We ran r2SCAN on a free-standing (111) nanofilm (thickness 1.84 nm) of Co1 Si2 in Fm$\bar{3}$m (atomic layers: 18, termination: Si on Co (both surfaces), as-cut outer layer spacing: 0.77 Å, adsorbate: O (ordered, top surface, 8.2 atoms/nm²), temperature: 300 K, current direction: [10$\bar{1}$], projection: atomic spheres) and found that its relative contribution of atomic layer 18 from the top (silicon) to the ballistic conductance is 3.1 %.